PBEsol gives Au3Ga3S3Te2Se (space group Cm) a mass density of 7.083 g cm⁻³, a mean NN distance of 2.414 angstrom, a lattice constant a of 6.861 angstrom, a lattice constant b of 11.86 angstrom, a lattice constant c of 7.512 angstrom and a conventional-cell β of 109.2 deg. r2SCAN gives La6Sb3PSe2 (space group C2/m) a mass density of 6.057 g cm⁻³, a mean NN distance of 3.109 angstrom, a lattice constant a of 19.49 angstrom, a lattice constant b of 4.476 angstrom, a lattice constant c of 8.954 angstrom and a conventional-cell β of 103.1 deg. r2SCAN gives Co₇Ni (space group Fm-3m) a mass density of 9.099 g cm⁻³, a mean NN distance of 2.477 angstrom, a lattice constant a of 7.007 angstrom and an average Ni-site bond length (12 nearest neighbors) of 2.477 angstrom. PBEsol predicts that LaAlTa₂O₈ (space group P2) has a mass density of 7.542 g cm⁻³, a mean NN distance of 1.954 angstrom, a lattice constant a of 4.939 angstrom, a lattice constant b of 5.660 angstrom, a lattice constant c of 5.172 angstrom and a conventional-cell β of 92.95 deg. When Hf2Si (tetragonal, I4/mcm) is measured, the density is 11.7 g/cm³ (calculated from lattice constants). r2SCAN predicts that Hf₂Si (dihafnium silicide) (space group P-62m) has a mass density of 11.30 g cm⁻³, a mean NN distance of 2.740 angstrom, a lattice constant a of 7.262 angstrom, a lattice constant c of 3.717 angstrom and a minimum nearest-neighbour distance for Hf of 2.627 angstrom. r2SCAN gives CuGeP₂ (space group Ama2) a mass density of 4.436 g cm⁻³, a mean NN distance of 2.262 angstrom, a lattice constant a of 7.450 angstrom, a lattice constant b of 7.586 angstrom and a lattice constant c of 10.50 angstrom. r2SCAN predicts that Ti₆Zn₂C (space group Fm-3m) has a mass density of 5.235 g cm⁻³, a mean NN distance of 2.251 angstrom, a lattice constant a of 8.171 angstrom and an average Zn-site bond length (12 nearest neighbors) of 2.889 angstrom. r2SCAN predicts that WSiC₂ (space group P6₃mc) has a mass density of 8.404 g cm⁻³, a mean NN distance of 1.935 angstrom, a lattice constant a of 3.098 angstrom, a lattice constant c of 11.22 angstrom and an average W-site bond length (4 nearest neighbors) of 2.058 angstrom. r2SCAN gives Pt₂NiGe₃ (space group R3m) a mass density of 10.90 g cm⁻³, a mean NN distance of 2.472 angstrom, a lattice constant a of 3.940 angstrom, a lattice constant c of 22.66 angstrom and an average first-shell bond length around the Ge site of 2.770 angstrom. r2SCAN predicts that RbGaP (space group C2/m) has a mass density of 4.032 g cm⁻³, a mean NN distance of 2.700 angstrom, a lattice constant a of 10.65 angstrom, a lattice constant b of 3.982 angstrom, a lattice constant c of 8.360 angstrom and a conventional-cell β of 120.1 deg. PBEsol predicts that Ti₂Si₂O₇ (space group C2/m) has a mass density of 3.612 g cm⁻³, a lattice constant a of 6.321 angstrom, a lattice constant b of 8.111 angstrom, a lattice constant c of 4.831 angstrom, a conventional-cell β of 101.6 deg and an average Ti-site bond length (6 nearest neighbors) of 2.061 angstrom. r2SCAN predicts that Ba₂HfNbSe₆ (space group P4/mmm) has a mass density of 6.151 g cm⁻³, a mean NN distance of 2.788 angstrom, a lattice constant a of 5.165 angstrom, a lattice constant c of 10.32 angstrom and an average Ba-site bond length (12 nearest neighbors) of 3.651 angstrom. r2SCAN+D3(BJ) gives C₁₄H₁₆As₂S₆ (space group P-1) (under 4 GPa) a mass density of 2.330 g cm⁻³, a mean NN distance of 1.292 angstrom and an average first-shell bond length around the As site of 1.498 angstrom. r2SCAN predicts that YNiSb (space group F-43m) (+1.6% biaxial strain in the (001) plane) has a mass density of 6.874 g cm⁻³, a mean NN distance of 2.765 angstrom, a min. Ni–1NN distance of 2.765 angstrom, a maximum first-shell bond length around nickel of 2.765 angstrom and a strain perpendicular to the (001) plane of -0.675 %. As measured, PbS (phase not stated) has a density of 7500 kg/m³ (cubic). r2SCAN+rVV10 predicts that PbS (lead monosulfide) (space group I4/mmm) has a mass density of 7.558 g cm⁻³, a mean NN distance of 2.970 angstrom, a lattice constant a of 4.201 angstrom, a lattice constant c of 5.959 angstrom and an average first-shell bond length around the S site of 2.970 angstrom. r2SCAN gives InGa₂Y₃N₆ (space group Amm2) a mass density of 5.600 g cm⁻³, a mean NN distance of 2.160 angstrom, a lattice constant a of 4.753 angstrom, a lattice constant b of 3.802 angstrom, a lattice constant c of 19.86 angstrom and an average first-shell bond length around the Y site of 2.234 angstrom. PBEsol predicts that TlBiS₂ (thallium bismuth disulfide) (space group R3m) has a mass density of 7.504 g cm⁻³, a mean NN distance of 2.877 angstrom, a lattice constant a of 4.036 angstrom, a lattice constant c of 22.47 angstrom and an average Tl-site bond length (6 nearest neighbors) of 3.171 angstrom. r2SCAN predicts that SrIn (space group R-3m) (started as CuPt type) has a mass density of 4.588 g cm⁻³, a mean NN distance of 3.495 angstrom, a lattice constant a of 4.026 angstrom, a lattice constant c of 15.66 angstrom and a minimum nearest-neighbour distance for In of 3.495 angstrom. PBEsol predicts that Pt₃Co₇ (space group Amm2) has a mass density of 13.90 g cm⁻³, a mean NN distance of 2.503 angstrom, a lattice constant a of 3.634 angstrom, a lattice constant b of 3.629 angstrom, a lattice constant c of 18.08 angstrom and an average Co-site bond length (12 nearest neighbors) of 2.551 angstrom. PBEsol gives Pd₃AgCu₄In₄ (space group P3m1) a mass density of 10.07 g cm⁻³, a mean NN distance of 2.646 angstrom, a lattice constant a of 4.430 angstrom, a lattice constant c of 11.06 angstrom and an average first-shell bond length around the Pd site of 2.899 angstrom. PBEsol predicts that Cu₄FeAl₅ (space group P4/mmm) has a mass density of 5.876 g cm⁻³, a mean NN distance of 2.518 angstrom, a lattice constant a of 2.942 angstrom, a lattice constant c of 14.53 angstrom and an average Cu-site bond length (12 nearest neighbors) of 2.680 angstrom. r2SCAN gives InAl4BAs6 (space group Cm) a mass density of 4.260 g cm⁻³, a mean NN distance of 2.345 angstrom, a lattice constant a of 20.67 angstrom, a lattice constant b of 3.964 angstrom, a lattice constant c of 6.895 angstrom and a conventional-cell β of 109.5 deg. HSE06+D3 gives C5H10N2Se2 (space group C2/c) a mass density of 2.240 g cm⁻³, a mean NN distance of 1.221 angstrom, a lattice constant a of 11.37 angstrom, a lattice constant b of 8.925 angstrom, a lattice constant c of 7.546 angstrom and a conventional-cell β of 97.58 deg. r2SCAN gives In₃GaP₂Bi₂ (space group Amm2) a mass density of 6.162 g cm⁻³, a mean NN distance of 2.605 angstrom, a lattice constant a of 4.351 angstrom, a lattice constant b of 8.800 angstrom, a lattice constant c of 12.59 angstrom and an average Bi-site bond length (4 nearest neighbors) of 2.817 angstrom. When unstrained YN (Fm-3m) is measured, the density is 5.89 g/cm³ (X-ray density). HSE06 gives rock-salt YN (space group Fm-3m) (+1.6% biaxial strain in the (110) plane) a mass density of 5.749 g cm⁻³, a mean NN distance of 2.450 angstrom, a min. Y–1NN distance of 2.450 angstrom, a maximum first-shell bond length around yttrium of 2.478 angstrom and a strain perpendicular to the (110) plane of -0.718 %. PBEsol gives LiHg₂TlTe₄ (space group Ama2) a mass density of 6.894 g cm⁻³, a mean NN distance of 2.754 angstrom, a lattice constant a of 9.173 angstrom, a lattice constant b of 9.163 angstrom and a lattice constant c of 12.87 angstrom. r2SCAN predicts that YbCo₂O₄ (space group P2/m) has a mass density of 7.262 g cm⁻³, a mean NN distance of 1.875 angstrom, a lattice constant c of 8.415 angstrom, a conventional-cell β of 102.9 deg and an average Co-site bond length (5 nearest neighbors) of 1.948 angstrom. HSE06 predicts that CsZnP (space group P-6m2) has a mass density of 4.428 g cm⁻³, a mean NN distance of 2.844 angstrom, a lattice constant a of 4.129 angstrom, a lattice constant c of 5.824 angstrom and an average Cs-site bond length (12 nearest neighbors) of 3.763 angstrom. r2SCAN gives PbVO3 (space group P4/mmm) a mass density of 8.822 g cm⁻³, a mean NN distance of 2.090 angstrom, a lattice constant a of 3.866 angstrom, a lattice constant c of 3.854 angstrom and an average Pb-site bond length (8 nearest neighbors) of 2.730 angstrom. r2SCAN predicts that In₂Al₄N₅P (space group P3m1) has a mass density of 4.507 g cm⁻³, a mean NN distance of 1.952 angstrom, a lattice constant a of 3.356 angstrom, a lattice constant c of 16.57 angstrom and an average P-site bond length (4 nearest neighbors) of 2.308 angstrom. r2SCAN gives Ca2TaCo4Si3 (space group P-4m2) a mass density of 6.290 g cm⁻³, a mean NN distance of 2.479 angstrom, a lattice constant a of 3.909 angstrom, a lattice constant c of 10.04 angstrom and an average first-shell bond length around the Co site of 2.355 angstrom. r2SCAN+rVV10 gives MnS6F2 (space group C2/m) (spins alternating (110) planes) a mass density of 2.892 g cm⁻³ and a mean NN distance of 2.081 angstrom.